First-principles data

Ir10Be3Ga7 (P4mm), (115) surface | r2SCAN meta-GGA | surface energy σ 1.94 J/m²
Sr4Zr3Ti3O16 (C2), (11-1) surface | r2SCAN meta-GGA | surface energy σ 1.26 J/m²
BiCu2SbSe2S2 (105) surface (Pmn21, No. 31) | r2SCAN+D4 | surface energy σ 0.43 J/m²
V3Ni6Al (P21/m), (100) surface | r2SCAN meta-GGA | surface energy σ 2.44 J/m²
Na6(BO4)(BO3) (P21), (110) surface | r2SCAN meta-GGA | surface energy σ 0.52 J/m²
rock salt thorium monocarbide (100) surface | r2SCAN+rVV10 | surface energy σ 1.11 J/m²
Co2NiSi (cobalt nickel silicide) (F-43m, No. 216), (331) facet | r2SCAN meta-GGA | surface energy σ 2.06 J/m²
LiCu5Mg3Zn4Al4Se16 (11-2) surface (P1, No. 1) | r2SCAN meta-GGA | surface energy σ 0.46 J/m²
Sr4La5In5Ta2O24 (P1), (001) surface | r2SCAN meta-GGA | surface energy σ 1.11 J/m²
B2 FeCo (210) surface | r2SCAN meta-GGA | surface energy σ 2.94 J/m²
LiCa7Mg16F48 (lithium calcium magnesium fluoride) (C2, No. 5), (110) facet | r2SCAN meta-GGA (remark: may be polar) | surface energy σ 0.68 J/m²
Mg2BeZn3P4 (magnesium beryllium zinc phosphide) (P-3m1, No. 164), (02-21) facet | r2SCAN meta-GGA | surface energy σ 0.54 J/m²
BaIr2O6 (barium iridium oxide) (P-31m, No. 162), (2-1-12) facet | r2SCAN meta-GGA (remark: perhaps lowered by a distortion) | surface energy σ 0.88 J/m²
Cu2Ti8Se16I (0001) surface (R3m, No. 160) | r2SCAN+rVV10 | surface energy σ 0.10 J/m²
lanthanum yttrium oxide (111) surface (Ibca, No. 73) | r2SCAN meta-GGA | surface energy σ 0.84 J/m²
Nb2S3 (niobium sulfide) (P6322, No. 182), (0001) facet | r2SCAN meta-GGA (remark: may be polar) | surface energy σ 1.35 J/m²